Nb2VO5 (C2/c) | r²SCAN+U | largest atomic moment 2.14 μB | magnetisation 0.00 T | lead of parallel spins over the best other order -8 meV per magnetic atom
B3AsP2(0 1 0) surface (Imm2, No. 44) | r²SCAN+rVV10 | surface energy 2.10 J/m²
C14 FeBe2 (P63/mmc) | r²SCAN | shear modulus 157 GPa | Young's modulus 351 GPa
CoPd4Cu3 (Im-3m), double counting: fixed, bands: r2scan, kelvin: 600 | r²SCAN+DMFT at 600 K with a fixed double counting, paramagnetic | paramagnet's gap by DMFT 0.0 eV | paramagnet's largest lasting local moment along one axis by DMFT 1.92 μB | largest instantaneous local moment along one axis by DMFT 2.01 μB
Ti3CTe (Imma) | r²SCAN+rVV10 | magnetic moment 0.00 μB per atom
CoGeS4 (C2/m) | r²SCAN+rVV10 | volume 20.8 Å³ per atom
Na3TbHfO5 (C2/m, No. 12) | r²SCAN | volume 13.0 Å³ per atom
Li3In3Sn5(1 1 2) surface (P-42m, No. 111) | r²SCAN+rVV10 | surface energy 0.70 J/m²
In2Ge3Sb2 (Imm2, No. 44) | r²SCAN+rVV10 | density 5.62 g/cm³ | energy above competing phases 92 meV/atom | cohesive energy 3.32 eV/atom | states at Fermi level 0.01 per eV per atom
Ni2Pd3 (C2/m, No. 12) | r²SCAN | density 10.78 g/cm³ | energy above competing phases 43 meV/atom | cohesive energy 4.30 eV/atom | states at Fermi level 0.75 per eV per atom
Fe5ZrO8 (R3m, No. 160) | HSE06 | calculated least direct gap 1.76 eV
Sr3C4Te (C2/m, No. 12) | r²SCAN+rVV10 | magnetic moment 0.00 μB per atom
RbSbO3 (R-3, No. 148), element: O | GIPAW in r²SCAN-L, on the structure from r²SCAN | mean shift of ¹⁷O 228 ppm | largest span of ¹⁷O's shielding 262 ppm
Cu2ZnAs2 (P42/nmc) | r²SCAN+rVV10 | density 6.44 g/cm³ | energy above competing phases 143 meV/atom | cohesive energy 3.19 eV/atom | states at Fermi level 0.45 per eV per atom
MgCr2ZrTe5 (P63mc) | r²SCAN+rVV10 (remark: the magnetic order is undecided) | magnetic moment 0.82 μB per atom
Ca3AgCoFe3O12 (R3, No. 146) | r²SCAN | volume 10.3 Å³ per atom